Simulation summary

1. RhSi (Pnma), point defect I_i, host Si forced off its site and replaced there by I, exposed to 1 bar I2 gas, compound formation suppressed: RPBE on rescaled r²SCAN geometries (remark: not checked against measurements; the lowest interstitial has a host atom off its site, which may take a high barrier to reach; the small cell strains the interstitial, raising its energy) base-10 logarithm of the solid solubility of iodine at 100 °C in atoms per matrix atom -86.9, base-10 logarithm of the solid solubility of iodine at 400 °C in atoms per matrix atom -50.3, base-10 logarithm of the solid solubility of iodine at 800 °C in atoms per matrix atom -33.3